Computed values

DFT (PBEsol) gives In3N7Sc4 (R-3m) (R-3m order with 43% unlike pairs) a ΔE relative to the R-3m ordered structure (14% unlike pairs) of 17.84 meV per atom.